DFT results

[HSE06+D3] C4H5NO3 (P212121, no. 19), under an applied pressure of 2 GPa: maximum distance from H to its first-shell neighbors = 1.091 Å, dilatation ΔV/V = -10.54 %
[r²SCAN] BiP (R-3m, no. 166), under an applied pressure of 0.5 GPa: volume per atom = 26.9 Å³ per atom
[r²SCAN] B6As5Sb (Cm, no. 8), (001) in-plane biaxial strain of -1%: volume per atom = 14.2 Å³ per atom
[HSE] La2O3 (Pnma, no. 62): ρ_calc = 6.871 g/cc, nearest-neighbor distance averaged over all atoms = 2.402 Å, lattice constant a = 6.286 Å, unit-cell edge length b = 3.586 Å, c-axis length = 13.97 Å, mean first-shell distance at the La site = 2.528 Å [lab value: La2O3 (hexagonal, P-3m1): density = 6.57 g/cm³ (theoretical density)]